DFT results

Si(100)-(2×1), with one Cl on each dimer atom, one impact of a neutral 25 eV Ne atom, incident along the normal, on a line that passes 1.91 Å from Si 1.2 Å below the top and 0.14 Å from Si 2.5 Å below the top, slab at 0 K
functional: r2SCAN molecular dynamics
remark: the slab is thin for this impact; one trajectory, not a mean
Ne projectile depth at deepest penetration (from the topmost host atom, positive downward): 1.50 angstrom